First-principles data

Task: estimate the ωB97M-V//ωB97X-D3(BJ) result for gaseous RuI2 (name: ruthenium diiodide).
Answer: Ru 4d share of the orbital emptied by vertical ionization 100 % and root-mean-square radius of the orbital emptied by vertical ionization 1.0 Å

Q: What does ωB97M-V//r²SCAN+rVV10 give for Hf(OiPr)4 adsorbed on amorphous SiO2 with 4.1 OH per nm² (coverage 0.34 per nm², reacted: split into HfC9H21O3 (on O) and C3H7O (on Si), 1 Hf-O bond opened) (remark: the same calculation in r2SCAN+rVV10 missed its lab check; one small patch, and a learned potential made the glass; counts from the monomer, though the vapour can be largely dimers; the surface is metastable, as it has a lower form; other products may be lower)?
A: The reactive adsorption energy from the gas (negative if exothermic) is -2.06 eV.

Task: estimate the r²SCAN with semicore states result for an O atom (bonded to 2 Ga and 1 Zn at 1.86 to 1.93 Å) in amorphous oxide of Ga and Zn in the atomic ratio 1:1 (defect-free quenched configuration #1) (remark: such values missed their lab check; a learned potential made the glass).
Answer: quadrupole coupling C_Q of ¹⁷O 3.99 MHz

Q: What does r²SCAN+rVV10 give for gadolinium- and germanium-doped Pca2_1 Hf0.5Zr0.5O2 with the two dopants on 12.5% and 6.25% of the cation sites respectively and 3.12% of the O sites vacant for charge compensation (zero pressure, one Hf13Zr13Gd4Ge2O62 SQS)?
A: The mean Born effective charge of Gd is 4.06 e, the mean Born effective charge of Hf is 5.21 e, the mean Born effective charge of Zr is 5.26 e, the mean Born effective charge of Ge is 3.88 e and the mean Born effective charge of O is -2.58 e.

Q: What does RPBE-D3//r²SCAN+rVV10 give for HfCp2Cl2 adsorbed on hydroxylated monoclinic ZrO2(-111), with 4.5 bridging OH per nm² (non-dissociative adsorption, θ = 0.75 nm⁻²) (remark: not checked against measurements; partly dissociated, with a bond stretched by over 18%; at best metastable, as a reacted form is lower in r2SCAN+rVV10; a bond of the surface opens)?
A: The adsorption energy (negative if bound) is -1.18 eV.

Task: estimate the RPBE ΔSCF on r²SCAN+rVV10 geometries result for a Br atom (bonded to Ti, and to 2 Cu of the surface; one of 2 alike) of intact adsorbed TiBr4 on clean Cu(111) surface (θ = 1.14 nm⁻²) (remark: not checked against measurements).
Answer: core-level Br 3d5/2 binding-energy shift (relative to Br bonded to Ti in gaseous TiBr4, after adding the adsorbate-free surface's work function) -2.24 eV

Task: estimate the HSE06 on r²SCAN geometries result for an O atom (neighbours In at 2.07 Å (which has 5 O), In at 2.07 Å (4 O), In at 2.09 Å (6 O); 3.92 Å from the defect) at an O vacancy holding one H (charge 0; as H on metal; the missing O was bonded to 1 In, 1 Ga and 1 Zn; nearest metals Ga at 1.8 Å, Zn at 1.9 Å, In at 2.7 Å, Zn at 3.0 Å and Zn at 3.3 Å) in amorphous In-Ga-Zn oxide (In:Ga:Zn = 2:1:2) (remark: not checked against measurements; a learned potential made the glass; it may ionize in a larger cell; this form is never the stable one in HSE06).
Answer: isotropic ¹⁷O hyperfine coupling -62.1 MHz, principal ¹⁷O hyperfine value (smallest in size) -51.9 MHz, principal ¹⁷O hyperfine value (middle in size) -52.3 MHz and principal ¹⁷O hyperfine value (largest in size) -82.0 MHz

Q: What does r2SCAN meta-GGA give for the Cu-F pair (Cu on Al's site and F off-centre on a vacant Al site) in Al in Fm-3m (108-site supercell, 3.36 Å apart, on lattice sites 4.88 Å apart, sharing 2 host neighbours, F beside 3 Al) (remark: this method missed its lab check on indium's pairs in Cu and Ag; may include binding to the vacancy beside F; may not be converged with the k-mesh)?
A: The binding energy (positive if they attract) is 0.010 eV.

Q: What does DFT (PBEsol) give for MgPd5P in P4/mmm (r²SCAN geometry)?
A: The product ρλ of resistivity and mean free path (constant mean free path, along a) is 21.4 ×10⁻¹⁶ Ω m², the product ρλ of resistivity and mean free path (constant mean free path, along c) is 13.9 ×10⁻¹⁶ Ω m² and the product ρλ of resistivity and mean free path (constant mean free path, from the conductivity's mean over directions) is 18.1 ×10⁻¹⁶ Ω m².

Task: estimate the optB88-vdW//r²SCAN+rVV10 result for the reaction Mo(NtBu)2(NMe2)2 → Mo(NtBu)2(NMe2)* + NMe2* (Mo(NtBu)2(NMe2)2 = bis(tert-butylimido)bis(dimethylamido)molybdenum) at a full inhibitor layer of trimethoxy(propyl)silane (bound by Si(nPr)(OMe)3 → SiC5H13O2* + CH2O* + ½ H2; 2.0 per nm²) on clean Mo(110) surface (1.54 nm² surface unit cell) (remark: not checked against measurements; the inhibitors move aside, over an unknown barrier).
Answer: transition-state energy (relative to the separated reactants) 1.65 eV, activation barrier (from the adsorbed state) 2.80 eV and shift of the transition-state energy by the inhibitor (inhibited less uninhibited surface, each at its best site) 5.67 eV

Task: estimate the r2SCAN meta-GGA result for wz-Al0.83Sc0.17N with a cation-site Y concentration of 12.5% (zero pressure, one Al34Sc8Y6N48 SQS).
Answer: longitudinal sound speed along c at open circuit 8.68 km/s

Task: estimate the r²SCAN+rVV10//rev-vdW-DF2 result for the reaction 5 [AlH(CH3)2]2(g) + TiI4(g) → TiAl2(s) + 4 Al(CH3)3(g) + 4 Al(CH3)2I(g) + 5 H2(g) (remark: this method missed its lab check, putting depositions too far uphill).
Answer: electronic reaction energy 2.52 eV, reaction free energy with each gas at 1 bar (200 °C) -2.68 eV, reaction free energy with each gas at 1 bar (300 °C) -3.68 eV and reaction free energy with each gas at 1 bar (400 °C) -4.68 eV

Task: estimate the scalar-relativistic LDA result for an isolated pair of neutral Al and Te atoms (lowest electronic state found, relative to the separate atoms) (remark: not checked against measurements).
Answer: interaction energy (1.1 Å apart) 73.50 eV, interaction energy (1.2 Å apart) 49.30 eV, interaction energy (1.3 Å apart) 33.10 eV, interaction energy (1.4 Å apart) 21.77 eV, interaction energy (1.5 Å apart) 13.65 eV and interaction energy (1.6 Å apart) 7.791 eV

Task: estimate the PW6B95-D3(BJ)//ωB97X-D3(BJ) result for the reactant complex of the gas-phase oxidative addition Rh(acac)(CO) + N2H4 → Rh(acac)(NH2)2(CO) (singlet; acac: acetylacetonate) (remark: not checked against measurements).
Answer: enthalpy at 298 K relative to the separated reactants -159.5 kJ/mol

Task: estimate the LAK on r²SCAN geometries result for an O atom (bonded to 1 In, 1 Ga and 2 Zn; 3.89 Å from the defect) at interstitial H (charge -1; as a hydroxyl; nearest metals Ga at 2.5 Å, Ga at 2.7 Å, In at 2.8 Å, Ga at 3.2 Å and Zn at 3.2 Å) in amorphous InGaZnO4 (remark: such values missed their lab check; a learned potential made the glass; it may ionize in a larger cell; metals trap two of the electrons, and in HSE06 such forms are almost never as stable as charge +1; includes a lasting rearrangement of the glass).
Answer: quadrupole coupling C_Q of ¹⁷O 2.95 MHz

Task: estimate the DFT (PBEsol) result for the band of the Zn-O stretch of O bonded to two Hf and Zn (mixed with the motion of the slab's own bonds; 2 modes per cell) at the reacting site after the step O-H* + ZnEt2 → O-ZnEt* + C2H6 on hydroxylated (-111) surface of monoclinic HfO2 with 2.3 terminal OH/nm² and 2.3 bridging OH/nm² (1.3 nm² supercell) (remark: the product may have lower forms).
Answer: mean length of the stretching bonds 1.878 Å

Task: estimate the RPBE on rescaled r²SCAN geometries result for interstitial oxygen diffusion in platinum dialuminide in Fm-3m (remark: not checked against measurements; a lower, broken-up form of the interstitial isn't counted).
Answer: migration barrier for diffusion in three dimensions (without zero-point energy) 0.20 eV and migration barrier for diffusion in three dimensions (with zero-point energy from r2SCAN) 0.18 eV

Task: estimate the RPBE//rev-vdW-DF2 result for SiH3SiHSiH3 on a NiSi(010) surface terminated by both Ni and Si atoms (indexed with b < a < c) (remark: the same calculation in rev-vdW-DF2 missed its lab check; the surface itself rearranges; a bond is so stretched that an adsorbate may be little more than its pieces; some starts fell apart, so it may be short-lived).
Answer: formation energy (against SiH4(g) and H2(g)) -0.58 eV

Task: estimate the ωB97M-V//ωB97X-D3(BJ) result for the gas-phase dissociative electron attachment e⁻ + V(SH)4 → V(SH)3 + SH⁻ (remark: not checked against measurements; unsure, as CCSD(T) disagrees).
Answer: thermochemical threshold energy at 0 K 0.10 eV

Q: What does harmonic transition-state theory on RPBE//rev-vdW-DF2 give for the reaction CH3N(CH3)CHCHN(CH3)CH3* → CH3N(CH3)CHCN(CH3)CH3* + H* on Co(0001)?
A: The log10 of the backward rate constant in s⁻¹ (300 °C, per site at unit coverages) is 6.5 and the log10 of the reaction probability per collision from the gas (300 °C) is -13.3.

Task: estimate the HSE06-D3(BJ)//r²SCAN+rVV10 result for the reaction CH3* + H* → CH4(g) (recombinative desorption) at two bonded surface atoms (Sc-CH3 and N-H) on otherwise clean GaN(10-10) (1.32 nm² cell) (remark: r2SCAN+rVV10 missed its lab check on barriers).
Answer: activation barrier 1.07 eV

Task: estimate the ωB97M-V/C-PCM//B3LYP-D4 with no outer waters result for the reaction [WO(O2)(OH)2(H2O)2] + H2O2 ⇌ [WO(O2)2(H2O)2] + 2 H2O in aqueous solution (ligand, in any protonation state: peroxide) (remark: not checked against measurements, and ωB97M-V/SMD's mean absolute error on binding constants is 8.1 log units).
Answer: log10 of the equilibrium constant at 25 °C 0.4

Q: What does RPBE//r²SCAN+rVV10 give for the reaction H(g) + Cl* → HCl(g) (abstraction by a radical) at a surface Si atom on 4H-SiC(11-20), otherwise H-terminated (next to an H-covered C atom, in-plane cell area 1.07 nm²) (remark: not checked against measurements)?
A: The adsorption energy before reaction (negative if bound) is 0.08 eV, the reaction energy (from the separated reactants to the separated products) is -0.24 eV, the reaction energy (from the separated reactants to the adsorbed products, before desorption) is -0.21 eV and the desorption energy of the gaseous product is -0.03 eV.

Q: What does HSE06 hybrid DFT give for Cu on Ge's site in rutile GeO2 in P42/mnm (charge -1, spin 1, about D2h symmetry, nucleus: O with 2 Ge at 1.84 to 1.86 Å and 1 Cu at 1.94 Å, 1.94 Å from the atom with the most spin, mean of 4 alike)?
A: The principal ¹⁷O hyperfine value (smallest in size) is -20.8 MHz, the principal ¹⁷O hyperfine value (middle in size) is -21.2 MHz, the principal ¹⁷O hyperfine value (largest in size) is -58.3 MHz and the core-polarization part of the isotropic ¹⁷O hyperfine coupling is 9.51 MHz.

Q: What does a mean-field microkinetic model on r²SCAN+rVV10//rev-vdW-DF2 (worse than guessing on published processes) give for thermal ALD of MoSi2 on Si-terminated tetragonal MoSi2(112) from MoH2Cp2, then SiHCl3, then H2 (doses: 10 Pa for 2 s then 100 Pa for 10 s then 100 Pa for 10 s, with 5 s purges) (remark: this model missed its lab check; growth from the precursor alone may be false; the model has no sink for the precursor's carbon, so any that stays limits growth; no growth of MoSi2; that may be false, as this functional puts deposition too far uphill)?
A: The net Mo growth per cycle (100 °C) is 0.00 atoms/nm² and the net Si growth per cycle (100 °C) is 0.00 atoms/nm².

Q: What does RPBE//r²SCAN+rVV10 give for the reaction Zr* + F* + HCl(g) → ZrCl* + HF(g) at a top Zr atom (originally bonded to 6 F) on β-ZrF4(100) (1.54 nm² cell) (remark: not checked against measurements)?
A: The reaction energy of the ligand's uptake is 0.38 eV.

Task: estimate the ωB97M-V//PBE0-D3(BJ) result for the gas-phase reaction AlCl → Al + Cl (remark: not checked against measurements).
Answer: reaction enthalpy at 298 K 516.8 kJ/mol

Q: What does r²SCAN-D4//ωB97X-D3(BJ) give for the gas-phase dissociative electron attachment e⁻ + BH(OMe)2 → BH(OMe) + OCH3⁻ (remark: not checked against measurements)?
A: The thermochemical threshold energy at 0 K is 4.09 eV.

Task: estimate the DFT (PBEsol) result for wurtzite AlN with 16.7% Ca and 16.7% Zr on the cation sublattice ((0001) film, +1% epitaxial strain, one Al32Ca8Zr8N48 SQS supercell) (remark: the same calculation in r2SCAN+rVV10 missed its lab check).
Answer: optical permittivity perpendicular to c 5.62 and optical permittivity along c 5.83

Task: estimate the r²SCAN-D4//ωB97X-D3(BJ) result for the gas-phase dissociative electron attachment e⁻ + GeH2(iBu) → GeH2⁻ + iBu (remark: not checked against measurements).
Answer: thermochemical threshold energy at 0 K 0.78 eV

Q: What does r²SCAN ΔSCF on r²SCAN+rVV10 geometries give for a C atom (bonded to H, 2 C and Co; one of 4 alike) of intact adsorbed CoCp(CO)2 on bare Si(100), with buckled dimers (p(2×2)) (coverage 0.85 per nm²) (remark: not checked against measurements; partly dissociated, with a bond stretched by over 18%; less sure, as electrons probably drifted into a level that the hole pulls down)?
A: The core-level C 1s binding-energy shift (relative to C bonded to H, 2 C and Co in gaseous CoCp(CO)2) is -1.25 eV and the final-state (screening) part of the C 1s shift (relative to C bonded to H, 2 C and Co in gaseous CoCp(CO)2) is -2.24 eV.

Task: estimate the PBE0-D3(BJ)//ωB97X-D3(BJ) result for the gas-phase dissociation In(OiPr)3 → In(OiPr)2 + OiPr (remark: not checked against measurements).
Answer: bond dissociation energy at 0 K 2.87 eV